Calculated properties

* low-density a-InGaZnO<sub>4</sub> (ρ = 5.24 g/cm³), In atom (bonded to 6 O; 3.54 Å from the defect) at an O vacancy (charge +2; the missing O was bonded to 1 In, 1 Ga and 1 Zn; nearest metals In at 2.2 Å, Zn at 2.2 Å, Ga at 2.8 Å, Zn at 3.1 Å and In at 3.5 Å): r2SCAN (remark: such values missed their lab check, which had only other elements; a learned potential made the glass; includes a lasting rearrangement of the glass) ¹¹⁵In quadrupolar coupling constant C_Q 151 MHz, EFG tensor asymmetry 0.88